At the r²SCAN+rVV10 with HSE06 band edges level, a Fm-3m Co(111) contact on Pnma SrZnO2(001) (remark: this method failed a lab check: a barrier's change between two metals on one substrate) shows a Schottky barrier Φn of 0.798 eV and a Schottky barrier Φp of 3.06 eV.

At the r²SCAN+rVV10 level, Cmcm TiSi2(001) on C2/m AlWO4(20-1) (remark: this method failed a lab check: work of separation) shows a W_sep of 1.33 J m⁻².

According to hybrid DFT (HSE06), monoclinic SrS3 (Pc, #7) has a theoretical smallest valence-to-conduction band separation at the same k-point of 2.27 eV and a theoretical SOC-corrected band gap of 2.27 eV.

According to r²SCAN+rVV10, a P6_3/mmc GaS(0001)/P-3m1 SrZn2P2(0001) junction has a W_sep of 0.295 J m⁻², a shortest interatomic distance across the interface of 2.97 Å and an interface dipole (ID) of -0.427 eV.

At the r²SCAN+rVV10 level, a P2_13 RhSi(110)/Cmcm ZrTe5(021) junction shows a W_sep of 0.781 J m⁻², a shortest interatomic distance across the interface of 2.56 Å and a contact potential difference Φ(RhSi) − Φ(ZrTe5) of 0.484 eV.

According to rVV10, trigonal BiGeTe3 (P-31m, #162) has a net magnetic moment μ of 0.00 Bohr magnetons per atom.

At the r²SCAN+rVV10 with HSE06 band edges level, P4/nmm SnO(001) on Cmme Pb2OClF(010) shows a hole barrier from SnO into Pb2OClF of 2.76 eV and an electron barrier from Pb2OClF into SnO of -0.331 eV.

According to DFT (r2SCAN), LiTiAl6 (Fm-3m) has a ρ of 2.88 g cm⁻³, a formation energy with respect to competing phases of 34 meV/atom, an atomization energy per atom of 3.72 eV atom⁻¹ and a D(EF) of 0.28 per eV per atom.